{"formula": "AgAuZr2", "sg": "I4/mmm, #139", "case": "(100) slab, 4.2 Å slab", "xc": "r2SCAN+SOC", "WF [eV]": 3.6}
{"formula": "YTe2", "case": "(100) film, about 11 Å thick", "xc": "LDA", "WF [eV]": 5.4}
{"formula": "WCr2", "case": "(10-10) film, about 8 Å thick, with Mo for the outermost Cr", "xc": "HISS", "WF [eV]": 4.5}
{"formula": "RhMnTiHf", "case": "(110) slab, about 9 Å thick, with copper in place of the outermost manganese", "xc": "PBEsol", "WF [eV]": 4.1}
{"formula": "ScZnIn2", "sg": "Cmcm", "case": "(001) surface, 12.4 Å film", "xc": "r2SCAN+rVV10", "WF [eV]": 4.1}
{"formula": "TaMn2S6", "sg": "C2/m", "case": "sheet, 1 layer", "xc": "LDA", "WF [eV]": 5.7}
{"formula": "Zn2AuLaSi", "sg": "Imm2, #44", "case": "(100) slab, 12.7 Å slab", "xc": "HSE06", "WF [eV]": 3.8}
{"formula": "Sc2AsSe", "sg": "R-3m", "case": "(11-20) surface, 9.5 Å film", "xc": "r2SCAN+SOC", "WF [eV]": 3.3}
{"formula": "V6Au", "sg": "R-3", "case": "(10-10) surface, 6.4 Å film", "xc": "r2SCAN", "WF [eV]": 4.3}
{"formula": "SnZrTe4", "sg": "P2/m, #10", "case": "atomically thin sheet, 1-layer slab", "xc": "LDA", "WF [eV]": 5.4}
{"formula": "SnAsSe3", "sg": "R3m, #160", "case": "atomically thin sheet, layer count 2", "xc": "LDA", "remark": "doubtful", "WF [eV]": 5.1}
{"formula": "MoV2Ti", "sg": "Fm-3m, #225", "case": "(110) slab, 8.6 Å slab", "xc": "r2SCAN+SOC", "WF [eV]": 4.5}
{"formula": "GaInCa3", "sg": "Cmcm, #63", "case": "(001) slab, 5.3 Å slab", "xc": "HLE17", "WF [eV]": 3.2}
{"formula": "Ni3Ti5", "sg": "P4/mmm, #123", "case": "(110) slab, 10.5 Å slab", "xc": "SOGGA", "WF [eV]": 3.9}
{"formula": "CaNbO3", "sg": "Pnma", "case": "(100) surface, 11.3 Å film", "xc": "PBEsol", "WF [eV]": 2.9}
{"formula": "Co2Pt", "sg": "I4/mmm", "case": "(110) surface, 5.6 Å film", "xc": "HSE06", "WF [eV]": 4.7}